Simulation summary

the La-Sc-In compound LaScIn6 (P4/mmm, #123) (+3.6% equibiaxial strain in (001), other strain components zero) was studied in DFT-PBEsol, where its nearest-neighbor distance averaged over all atoms equals 3.248 Å, its d_min(In–first shell) equals 3.208 Å and its maximum distance from In to its first-shell neighbors equals 3.388 Å.